First-principles data

orthorhombic N4NbTi2V in Pmmm, (001) plane strained biaxially by -2% by GFN1-xTB (tight binding) -> energy difference ΔE with respect to the unstrained lattice 9.859 meV atom⁻¹, half-trace of the in-plane stress tensor (compression negative) -9.326 GPa
monoclinic CoNi3Si8 in C2/m, (010) plane strained biaxially by +1.5% by GFN1-xTB (tight binding) -> energy difference ΔE with respect to the unstrained lattice 2.519 meV atom⁻¹, half-trace of the in-plane stress tensor (compression negative) 1.682 GPa
FeCoNi in Imm2, +1% uniaxial strain along [010] by PET-OMat-S (machine-learned potential) -> energy difference ΔE with respect to the unstrained lattice 0.388 meV atom⁻¹, uniaxial stress (tension positive) 1.125 GPa
beta-N4Si3, (0001) plane strained biaxially by -1.6% by PET-OMAD-S (machine-learned potential) -> energy difference ΔE with respect to the unstrained lattice 8.894 meV atom⁻¹, half-trace of the in-plane stress tensor (compression negative) -8.583 GPa
trigonal Al2As6Ga3In in P3m1, (11-20) plane strained biaxially by +1% by PET-OMAD-S (machine-learned potential) -> energy difference ΔE with respect to the unstrained lattice 1.836 meV atom⁻¹, half-trace of the in-plane stress tensor (compression negative) 1.241 GPa
orthorhombic Ag2HgSr in Cmcm, [001] axis strained uniaxially by +2.4% by CHGNet 0.3.0 (machine-learned potential) -> energy difference ΔE with respect to the unstrained lattice 0.872 meV atom⁻¹, uniaxial stress (tension positive) 0.458 GPa
rhombohedral Mg2O6SiTi in R3, [11-20] axis strained uniaxially by +1.2% by PBEsol -> energy difference ΔE with respect to the unstrained lattice 1.232 meV atom⁻¹, uniaxial stress (tension positive) 3.807 GPa
tetragonal ordered Ba0.5Ca0.5TiO3 in P4/mmm, (001) plane strained biaxially by +1.5% by PET-MAD-S 1.6+D3(BJ) (machine-learned potential) -> energy difference ΔE with respect to the unstrained lattice 6.115 meV atom⁻¹, half-trace of the in-plane stress tensor (compression negative) 5.313 GPa
anatase (O2Ti), [001] axis strained uniaxially by -1.2% by Buckingham (force field) -> energy difference ΔE with respect to the unstrained lattice 0.868 meV atom⁻¹, uniaxial stress (tension positive) -2.049 GPa
rhombohedral IrRu5 in R32, [11-20] axis strained uniaxially by -2% by MACE-MPA-0 (machine-learned potential) -> energy difference ΔE with respect to the unstrained lattice 11.22 meV atom⁻¹, uniaxial stress (tension positive) -12.94 GPa
orthorhombic ordered Sc0.75Al0.25N in Cmmm, (001) plane strained biaxially by -0.8% by PBEsol -> energy difference ΔE with respect to the unstrained lattice 2.328 meV atom⁻¹, half-trace of the in-plane stress tensor (compression negative) -4.146 GPa
monoclinic ordered Sn0.5Ge0.5O2 in P21/c, (001) plane strained biaxially by -0.5% by PET-OMat-S (machine-learned potential) -> energy difference ΔE with respect to the unstrained lattice 0.523 meV atom⁻¹, half-trace of the in-plane stress tensor (compression negative) -1.524 GPa
monoclinic ordered TiSi0.625Ge0.375 in C2/m, (100) plane strained biaxially by -2% by PBE -> energy difference ΔE with respect to the unstrained lattice 7.603 meV atom⁻¹, half-trace of the in-plane stress tensor (compression negative) -4.287 GPa
orthorhombic NaTaO3 in Pnma, -2% uniaxial strain along [001] by PBE -> energy difference ΔE with respect to the unstrained lattice 3.331 meV atom⁻¹, uniaxial stress (tension positive) -4.156 GPa
Ga6SSe2Te3, freestanding sheet, +6% uniaxial strain along the shortest lattice vector, other dimensions fixed by PBE -> energy difference ΔE with respect to the unstrained lattice 19.94 meV atom⁻¹, uniaxial stress (tension positive) 3.055 N/m
monoclinic Bi4Ni3 in C2/m, (001) plane strained biaxially by +1% by SevenNet-l3i5 (machine-learned potential) -> energy difference ΔE with respect to the unstrained lattice 1.111 meV atom⁻¹, half-trace of the in-plane stress tensor (compression negative) 0.834 GPa
S2Se4Sn3, freestanding sheet, in-plane εxx = εyy = +0.8% by PET-MAD-S 1.6+D3(BJ) (machine-learned potential) -> energy difference ΔE with respect to the unstrained lattice 1.460 meV atom⁻¹, average in-plane stress σ2D (+ tensile, − compressive) 0.701 N/m
monoclinic ordered ScTa0.5Nb0.5O4 in P2, +6.75% shear, axes [010] and [100] by r2SCAN -> energy difference ΔE with respect to the unstrained lattice 12.31 meV atom⁻¹, τ 4.987 GPa
cubic InN, (001) plane strained biaxially by -1.6% by GFN1-xTB (tight binding) -> energy difference ΔE with respect to the unstrained lattice 2.966 meV atom⁻¹, half-trace of the in-plane stress tensor (compression negative) -1.718 GPa
orthorhombic CoFe in Cmmm, [001] axis strained uniaxially by +2.25% by MEAM (force field) -> energy difference ΔE with respect to the unstrained lattice 4.006 meV atom⁻¹, uniaxial stress (tension positive) 5.044 GPa
trigonal ordered Cd0.5Hg0.5S in P3m1, (10-10) plane strained biaxially by +0.8% by PBEsol -> energy difference ΔE with respect to the unstrained lattice 0.666 meV atom⁻¹, half-trace of the in-plane stress tensor (compression negative) 0.626 GPa
C15 YIr2 in Fd-3m, -0.5% biaxial strain in the (001) plane by MACE-MPA-0 (machine-learned potential) -> energy difference ΔE with respect to the unstrained lattice 0.770 meV atom⁻¹, half-trace of the in-plane stress tensor (compression negative) -1.370 GPa
tetragonal Se2Sn3Te in I4/mmm, ε_biax = +2% in the (100) plane, all other strains zero by PET-MAD-S 1.6 (machine-learned potential) -> energy difference ΔE with respect to the unstrained lattice 7.107 meV atom⁻¹, half-trace of the in-plane stress tensor (compression negative) 1.891 GPa
spinel In2MnO4, (001) plane strained biaxially by -1.5% by PET-OMat-S (machine-learned potential) -> energy difference ΔE with respect to the unstrained lattice 2.783 meV atom⁻¹, half-trace of the in-plane stress tensor (compression negative) -2.263 GPa
trigonal ordered Cd0.5Hg0.5S0.5Te0.5 in P3m1, (0001) plane strained biaxially by -2% by PW91 -> energy difference ΔE with respect to the unstrained lattice 5.774 meV atom⁻¹, half-trace of the in-plane stress tensor (compression negative) -1.524 GPa
rhombohedral Br3CsGe, (0001) plane strained biaxially by +2% by PET-OMAD-S (machine-learned potential) -> energy difference ΔE with respect to the unstrained lattice 2.157 meV atom⁻¹, half-trace of the in-plane stress tensor (compression negative) 0.486 GPa
monoclinic ordered In0.5Ga0.5P0.5As0.5 in Cm, (001) plane strained biaxially by +1.5% by PET-OMat-S (machine-learned potential) -> energy difference ΔE with respect to the unstrained lattice 3.694 meV atom⁻¹, half-trace of the in-plane stress tensor (compression negative) 1.546 GPa
rhombohedral S8Sn3Zr in R-3m, [0001] axis strained uniaxially by -2% by PBE -> energy difference ΔE with respect to the unstrained lattice 2.259 meV atom⁻¹, uniaxial stress (tension positive) -1.404 GPa
CuAu-I ordered In0.5Ga0.5As, (001) plane strained biaxially by +0.75% by SevenNet-l3i5 (machine-learned potential) -> energy difference ΔE with respect to the unstrained lattice 0.722 meV atom⁻¹, half-trace of the in-plane stress tensor (compression negative) 0.575 GPa
InSbTe3, sheet, +1.6% biaxial strain in its plane by MS2 -> energy difference ΔE with respect to the unstrained lattice 3.175 meV atom⁻¹, average in-plane stress σ2D (+ tensile, − compressive) 1.173 N/m
tetragonal MoO7Sr3Ti in I4mm, [100] axis strained uniaxially by -1.6% by PET-OMat-S (machine-learned potential) -> energy difference ΔE with respect to the unstrained lattice 1.961 meV atom⁻¹, uniaxial stress (tension positive) -3.031 GPa
trigonal CGeSi14 in P3m1, [11-20] axis strained uniaxially by -0.8% by PBEsol -> energy difference ΔE with respect to the unstrained lattice 0.505 meV atom⁻¹, uniaxial stress (tension positive) -1.114 GPa